At the rVV10 level, a neutral Hf-on-Te antisite (site 2 of 3) in Hf2STe3 (space group C2/m) (36-atom cell) shows a density of states within about 0.4 eV of the Fermi level of 0.380 states/eV per atom.
At the PBEsol level, the point defect Rh_Ir in Co1 Ga4 Ir2 (space group No. 166) (1/8 substitution) shows a density of states within about 0.4 eV of the Fermi level of 0.563 states/eV per atom.
According to HSE06, C6 Si3 Ta2 Ti1 (space group No. 156) has a density of states within about 0.4 eV of the Fermi level of 0.255 states/eV per atom.
According to r2SCAN, In1 Pd1 Pt1 Y1 (space group No. 164) has a density of states within about 0.4 eV of the Fermi level of 0.501 states/eV per atom.
At the HSE06 level, HfNi7As2 (space group I4/mmm) shows a density of states within about 0.4 eV of the Fermi level of 0.333 states/eV per atom.
According to r2SCAN, the neutral point defect v_Mo (site 3 of 3) in Ag1 Mo5 Nb1 Pt1 (space group No. 25) (32 atoms per supercell) has a density of states within about 0.4 eV of the Fermi level of 0.919 states/eV per atom.
At the HSE06+D3(BJ) level, Nb1 S8 Ta1 W2 (space group No. 187) shows a density of states within about 0.4 eV of the Fermi level of 0.299 states/eV per atom.
According to LDA, N4 Nb1 Zr4 (space group No. 87) has a density of states within about 0.4 eV of the Fermi level of 0.362 states/eV per atom.
According to HSEsol, Cu4 In1 Mg1 (space group No. 216) has a density of states within about 0.4 eV of the Fermi level of 0.331 states/eV per atom.
At the HSE06 level, the point defect Ag_Rh in Rh1 Si3 Y3 (space group No. 2) (1/4 substitution) shows a density of states within about 0.4 eV of the Fermi level of 0.425 states/eV per atom.
At the PBEsol level, NiTl6 (space group P4/mmm) shows a density of states within about 0.4 eV of the Fermi level of 0.521 states/eV per atom.
According to PBEsol, the point defect Ir_Rh in Al5 Rh1 Ti1 (space group No. 123) (1/4 substitution) has a density of states within about 0.4 eV of the Fermi level of 0.413 states/eV per atom.
According to AM05, the neutral point defect Rh_Sc in La1 Rh1 Sc1 Si2 (space group No. 119) (25 atoms per supercell) has a density of states within about 0.4 eV of the Fermi level of 0.446 states/eV per atom.
According to r²SCAN+D3(BJ), the neutral point defect Mg_Au in Au2 In1 Mg7 (space group No. 139) (50 atoms per supercell) has a density of states within about 0.4 eV of the Fermi level of 0.363 states/eV per atom.
According to HISS, a neutral In vacancy in ScIr2In (space group P4/mmm) (32-atom cell) has a density of states within about 0.4 eV of the Fermi level of 0.284 states/eV per atom.
At the HSE06 level, the point defect Pb_In in In3 Ti5 (space group No. 193) (1/12 substitution) shows a density of states within about 0.4 eV of the Fermi level of 0.699 states/eV per atom.
At the HSEsol level, Ta2MoWS8 (space group Pmm2) shows a density of states within about 0.4 eV of the Fermi level of 0.292 states/eV per atom.
At the vdW-DF2 level, the point defect Sn_Ti in Pd1 Te4 Ti1 (space group No. 164) (1/4 substitution) shows a density of states within about 0.4 eV of the Fermi level of 0.455 states/eV per atom.
According to r²SCAN+SOC, Cu1 Ir2 Ta1 (space group No. 123) has a density of states within about 0.4 eV of the Fermi level of 0.268 states/eV per atom.
At the HSE06 level, a neutral Si vacancy (site 1 of 7) in Ge2Si7C (space group R3m) (30-atom cell) shows a density of states within about 0.4 eV of the Fermi level of 0.083 states/eV per atom.
According to r2SCAN, the point defect Ga_In (site 2 of 3) in In5 La3 (space group No. 63) (doped with 5% gallium) has a density of states within about 0.4 eV of the Fermi level of 0.684 states/eV per atom.
At the SOGGA level, Ag3 Al5 Ga1 La3 Pd3 (space group No. 3) (two solute atoms far from each other) shows a density of states within about 0.4 eV of the Fermi level of 0.666 states/eV per atom.
According to BLYP, the point defect Sn_Al in tetragonal Pt₃Al (space group No. 127) (1/8 substitution) has a density of states within about 0.4 eV of the Fermi level of 0.523 states/eV per atom.
At the M11-L level, the point defect Cd_Cu in khatyrkite (Al₂Cu) (doped with 12.5% cadmium) shows a density of states within about 0.4 eV of the Fermi level of 0.316 states/eV per atom.
According to r2SCAN, the point defect Zr_Ti (site 2 of 2) in Ni1 S6 Ti3 (space group No. 163) (1/12 substitution) has a density of states within about 0.4 eV of the Fermi level of 0.444 states/eV per atom.
At the r²SCAN+SOC level, the point defect Cu_Mo in molybdenum monophosphide (space group No. 156) (1/18 substitution) shows a density of states within about 0.4 eV of the Fermi level of 0.366 states/eV per atom.
At the LDA level, a neutral La vacancy (site 4 of 4) in La9ScSn2 (space group P4/mmm) (24-atom cell) shows a density of states within about 0.4 eV of the Fermi level of 1.274 states/eV per atom.
According to SOGGA11, the point defect Te_Sb in Au2 Ca2 P1 Sb1 (space group No. 156) (1/9 substitution) (remark: doubtful) has a density of states within about 0.4 eV of the Fermi level of 0.268 states/eV per atom.
According to r2SCAN, Hf5Ti3Mo6 (space group Pm) has a density of states within about 0.4 eV of the Fermi level of 1.195 states/eV per atom and an energy of mixing from Ti4Mo3 and Hf4Mo3 in the R-3m structure of 10.03 meV/atom.
At the BLYP level, a neutral Pt vacancy (site 1 of 5) in Pt5Ni3Si8 (space group Pm) (32-atom cell) shows a density of states within about 0.4 eV of the Fermi level of 0.262 states/eV per atom.
At the r2SCAN level, the neutral point defect v_La (site 2 of 2) in La6 P5 S1 (space group No. 12) (36 atoms per supercell) shows a density of states within about 0.4 eV of the Fermi level of 0.135 states/eV per atom.
According to HSE06, a neutral Ga-on-Sc antisite in ScHf2Ga9 (space group P4/mmm) (48-atom cell) has a density of states within about 0.4 eV of the Fermi level of 0.314 states/eV per atom.